DFT results

With MACE-MPA-0 (machine-learned potential), we obtain for B2Be2MgO6 (Pnnm) a highest Γ-point phonon frequency of the simulation cell of 1303 1/cm.